H_i in the interface region of Al₂O₃ on As-terminated GaAs(001), 7.3 Å into the GaAs from interface 2, the lower As-terminated (001) face of GaAs against Al2O3, bonded to 1 As + 1 Ga at charge +1, bonded to 1 Ga at charge -1 / DFT-r2SCAN (remark: one site in one model; its depth differs with its charge; the same calculation in HSE06 missed its lab check) / effective correlation energy U (charge 0): -0.35 eV
MgO(100) (clean surface), etch step CF3I(g) → CF3 (on 2 Mg and 1 O) + I (on 2 Mg), with the surface's Mg-O parted (CF3I breaking its C-I bond), cell area 1.41 nm² / r2SCAN+rVV10 / highest occupied level of the slab (before the step, relative to vacuum): -5.46 eV / lowest unoccupied level of the slab (before the step, relative to vacuum): -1.39 eV / change in the cell's outward dipole (at the transition state, from the surface before the step): -0.57 e Å
indium mononitride (InN), point defect Y_In, charge state 0, defect concentration 1×10²⁰ cm⁻³, orientational average / PBEsol (partly with r2SCAN force constants) + T-matrix and Boltzmann transport (remark: the same calculation in r2SCAN missed its lab check; the host's gap nearly or wholly closes in this functional) / reduction of the lattice thermal conductivity at 300 K: 25 % / added thermal resistivity at 300 K: 3.0 m K/kW
reaction Si₂H₆* → 2 SiH₃* on Si-terminated NbSi₂(10-12) precovered with 6.5 Br per nm², supercell area of 1.53 nm² / rev-vdW-DF2 (remark: this method missed its lab check on clean surfaces' barriers; the surface itself rearranges; the layer rearranges into a higher form than its reference, and a lower one may exist; only an estimate, as no saddle converged; it binds differently on the clean surface; the clean surface's value is doubtful) / energy of the transition state less that on the clean surface, both relative to the gas: 2.02 eV